Calculated properties

Q: What does HSE06 ΔSCF on r²SCAN+rVV10 geometries give for a surface Zn atom (bonded to 3 O, and to O of the adsorbate; 1.8 Å below the adsorbate-free surface's top heavy atom) beside intact adsorbed Mo(CO)6 on pristine surface of amorphous InGaZnO₄ (at a coverage of 0.86/nm²) (remark: its lab check passed, but had no case like this; one small patch, and a learned potential made the glass; its calibration, in a metal, may not carry over)?
A: The zinc 2p3/2 ionisation energy referred to the adsorbate-free surface's vacuum level after calibration against a single measured line is 1027.93 eV.